Compound, Space group, System, Method, Remark, Result
monoclinic HfO2, P21/c, "Na on Hf's site, net spin 2 μB at charge +1 and 1 μB at charge 0", HISS + one-dimensional multiphonon theory with HSE06 coupling, "the same atoms are lower as another defect; one vibration describes it poorly; the host also self-traps holes; from an extrapolated curve; near or past the s-wave limit, so it only shows fast capture; such values missed their lab check badly, and real capture can be far faster", direct multiphonon capture cross-section at 300 K (hole capture at charge 0) 2.3e-14 cm²
isolated neutral Se–Kr atom pair, -, "lowest electronic state found, relative to the separate atoms", scalar-relativistic r²SCAN, not checked against measurements, interaction energy (0.3 Å apart) 7898.3 eV; interaction energy (0.35 Å apart) 5320.2 eV; interaction energy (0.4 Å apart) 3713.9 eV; interaction energy (0.45 Å apart) 2647.2 eV; interaction energy (0.5 Å apart) 1950.4 eV; interaction energy (0.6 Å apart) 1099.6 eV
gas-phase reaction [BMe2(OAc)]2 → 2 BMe2(OAc), -, -, CCSD(T)//PBE0-D3(BJ), not checked against measurements, dissociation enthalpy at 298 K 58.0 kJ/mol
gas-phase dissociation RhCp(CO)(N2) → RhCp(N2) + CO, -, -, r²SCAN-D4//ωB97X-D3(BJ), not checked against measurements; a ground state's spin is unsure, bond dissociation energy at 0 K 2.44 eV
gas-phase formation of Ti(SiH3)Cl3 and CH4 from Ti(CH3)Cl3 and SiH4 by silylation, -, -, transition-state theory with Eckart tunneling on r²SCAN-D4//ωB97X-D3(BJ), not checked against measurements, "log10 of the rate constant in cm³ molecule⁻¹ s⁻¹ (100 °C, high-pressure limit) -28.3; log10 of the rate constant in cm³ molecule⁻¹ s⁻¹ (200 °C, high-pressure limit) -25.1; log10 of the rate constant in cm³ molecule⁻¹ s⁻¹ (300 °C, high-pressure limit) -23.0; log10 of the rate constant in cm³ molecule⁻¹ s⁻¹ (400 °C, high-pressure limit) -21.4"
β-Si3N4(0001) covered with NH2 (6.0 nm⁻²) and NH (6.0 nm⁻²), -, "band of the scissor of SiH2 bonded to I and N (one mode per cell) at the reacting site after the step N-H* + SiH2I2 → N-SiH2I* + HI, 1.5 nm² cell", r²SCAN+rVV10, not checked against measurements; the product may have lower forms, "infrared intensity (per cell, field normal to the surface) 4.9 km/mol"
"amorphous mixed oxide of indium, gallium and zinc in the atomic proportions 3:1:2", -, "O atom (neighbours In at 2.12 Å (which has 5 O), Zn at 2.15 Å (4 O), In at 2.17 Å (6 O), In at 2.29 Å (6 O)), defect-free, quenched sample 6", LAK ΔSCF on r²SCAN geometries, not checked against measurements; a learned potential made the glass, core-level O 1s binding-energy shift (relative to its element's mean in the defect-free film) -0.08 eV
the reaction Sc(Me-amd)3* + H* → Sc(Me-amd)2* + HMe-amd* on Al/Sc-terminated Al3Sc(111), -, "HMe-amd: N,N'-dimethylacetamidine, Me-amd: N,N'-dimethylacetamidinate", optB88-vdW//rev-vdW-DF2, this method puts whole depositions too far uphill, reaction energy (each species adsorbed separately) 0.32 eV
anatase TiO2, No. 141, cobalt interstitial defect, DFT-r2SCAN, a lower state may be missing, "unpaired electrons (charge +3) 2; unpaired electrons (charge +2) 3; unpaired electrons (charge +1) 2; local moment on the Co atom (charge +3, in its PAW sphere) 1.69 μB; local moment on the Co atom (charge +2, in its PAW sphere) 2.56 μB; local moment on the Co atom (charge +1, in its PAW sphere) 2.09 μB"
amorphous In-Ga-Zn oxide (In:Ga:Zn = 1:1:2), -, "Zn atom (bonded to 4 O; to 5 O without the defect; 2.24 Å from the defect) at an O vacancy (charge 0; the missing O was bonded to 1 Ga and 3 Zn; nearest metals Ga at 1.4 Å, Zn at 1.7 Å, Zn at 2.0 Å, Zn at 2.2 Å and In at 2.9 Å)", LAK on r²SCAN geometries, such values missed their lab check; a learned potential made the glass, quadrupole coupling C_Q of ⁶⁷Zn -16.9 MHz
clean (110) facet of Mo, -, "reaction iPrOH → OiPr* + H* (by O-H scission; iPrOH = isopropanol), 1.12 nm² cell", rev-vdW-DF2//r²SCAN+rVV10, r2SCAN+rVV10 missed its lab check on barriers, activation barrier (from the adsorbed state) 0.28 eV; transition-state energy (relative to the separated reactants) -0.75 eV
amorphous InGaZnO4 of low density (4.75 g/cm³), -, "Zn atom (bonded to 4 O; 3.02 Å from the defect) at interstitial H (charge +1; as a hydroxyl; nearest metals In at 2.6 Å, In at 2.6 Å, Zn at 2.8 Å, In at 2.8 Å and Zn at 3.0 Å)", DFT-r2SCAN, "not checked against measurements; a learned potential made the glass; without the cell's charged background, about 0.2 eV higher per unit of positive charge; with the core hole its sign may differ", initial-state Zn 1s binding-energy shift (relative to its element's mean in the defect-free film) 0.63 eV; initial-state Zn 1s binding-energy shift (relative to the same atom without the defect) 0.20 eV
C₃≡Si• centre near the nitrided SiO2/4H-SiC interfaces on the polar faces, -, "0.7 Å into the 4H-SiC from interface 1, the Si face, (0001), of 4H-SiC against nitrided SiO2, total charge 0, reaction: Si-H + H′2 → Si-H′ + HH′", r²SCAN + harmonic transition-state theory, one path at one site in one model; only H's modes are counted; no tunnelling; the same calculation in HSE06 missed its lab check, "kinetic isotope effect on the forward rate, hydrogen over deuterium (at 125 °C) 2.3; kinetic isotope effect on the forward rate, hydrogen over deuterium (at 400 °C) 2.1; kinetic isotope effect on the reverse rate, hydrogen over deuterium (at 125 °C) 2.2; kinetic isotope effect on the reverse rate, hydrogen over deuterium (at 400 °C) 2.1"
wurtzite AlN with Zn on 37.5% of the cation sites and Mo on 12.5% of the cation sites, -, "stress-free, one quasi-random Al24Zn18Mo6N48 cell", DFT-HSE06, "the same calculation in r2SCAN+rVV10 missed its lab check; the gap is narrow, which makes responses unsure; only r2SCAN+rVV10 found the lowest electronic state; an electronic state is unsure", optical permittivity perpendicular to c 5.90; optical permittivity along c 6.50
the gas-phase dissociative ionization e⁻ + InH2(PH3) → InH2 + PH3⁺ + 2 e⁻, -, -, B2GP-PLYP-D3(BJ)//ωB97X-D3(BJ), not checked against measurements, thermochemical threshold energy at 0 K 10.06 eV
aqueous-phase oxidation of SiF3-H at the Si-H bond by the HO2⁻ anion, -, "3 further explicit waters, etchant at 1 mol/L, multistep oxidation", DLPNO-CCSD(T)/CBS//B3LYP-D4 plus ωB97M-V/SMD solvation, this method missed its lab check; the change with temperature is unreliable, "log10 of the Eyring rate per bond in s⁻¹ (80 °C, 1 mol/L of etchant) 3.4"